{"formula": "PtCrSnO6", "sg": "P42nm", "xc": "r2SCAN shifted to the HSE06 gap", "long-wavelength limit of the optical refractive index n_∞": 3.04, "ε_∞": 9.21, "real part of the complex refractive index at 589 nm": 1.06, "long-wavelength refractive-index anisotropy": 0.075, "birefringence value (Δn) at λ = 589 nm": 0.963, "threshold energy for direct absorption of 1 per micrometer [eV]": 1.64}
{"formula": "RbNaTlSb", "sg": "R3m", "xc": "r2SCAN+rVV10 shifted to the HSE06 gap", "long-wavelength limit of the optical refractive index n_∞": 3.23, "ε_∞": 10.4, "real part of the complex refractive index at 589 nm": 4.07, "long-wavelength refractive-index anisotropy": 0.421, "birefringence value (Δn) at λ = 589 nm": 1.859, "threshold energy for direct absorption of 1 per micrometer [eV]": 1.36}
{"formula": "KAu(IO3)4", "sg": "C2, #5", "xc": "r2SCAN shifted to the HSE06 gap", "long-wavelength limit of the optical refractive index n_∞": 2.04, "ε_∞": 4.17, "real part of the complex refractive index at 589 nm": 2.11, "long-wavelength refractive-index anisotropy": 0.210, "birefringence value (Δn) at λ = 589 nm": 0.240, "Abbe's number": 20}
{"formula": "C14H13N3O6", "sg": "P21, #4", "xc": "r2SCAN+rVV10 shifted to the HSE06 gap", "long-wavelength limit of the optical refractive index n_∞": 1.78, "ε_∞": 3.16, "real part of the complex refractive index at 589 nm": 1.84, "long-wavelength refractive-index anisotropy": 0.324, "birefringence value (Δn) at λ = 589 nm": 0.366, "Abbe's number": 17}
{"formula": "NaTlCdCl6", "sg": "P-31c, #163", "xc": "r2SCAN+rVV10 shifted to the HSE06 gap", "long-wavelength limit of the optical refractive index n_∞": 1.86, "ε_∞": 3.45, "real part of the complex refractive index at 589 nm": 1.91, "long-wavelength refractive-index anisotropy": 0.019, "birefringence value (Δn) at λ = 589 nm": 0.018, "Abbe's number": 21}
{"formula": "FrMn(HSO4)(SO4)·2H2O", "sg": "P1, #1", "xc": "r2SCAN+U shifted to the HSE06 gap", "long-wavelength limit of the optical refractive index n_∞": 1.56, "ε_∞": 2.43, "real part of the complex refractive index at 589 nm": 1.57, "long-wavelength refractive-index anisotropy": 0.026, "birefringence value (Δn) at λ = 589 nm": 0.026, "Abbe's number": 76}
{"formula": "CsCF5", "sg": "Amm2, #38", "xc": "r2SCAN shifted to the HSE06 gap", "long-wavelength limit of the optical refractive index n_∞": 1.39, "ε_∞": 1.93, "real part of the complex refractive index at 589 nm": 1.39, "long-wavelength refractive-index anisotropy": 0.012, "birefringence value (Δn) at λ = 589 nm": 0.013, "Abbe's number": 92}
{"formula": "K2BaSiTe4", "sg": "I-42m", "xc": "r2SCAN+rVV10 shifted to the HSE06 gap", "long-wavelength limit of the optical refractive index n_∞": 2.42, "ε_∞": 5.84, "real part of the complex refractive index at 589 nm": 2.64, "long-wavelength refractive-index anisotropy": 0.066, "birefringence value (Δn) at λ = 589 nm": 0.080, "threshold energy for direct absorption of 1 per micrometer [eV]": 2.80}